| formula | symmetry | theory | bulk modulus [GPa] |
|---|---|---|---|
| Al2Ge4O11 | P-1 | r2SCAN+rVV10 | 54 |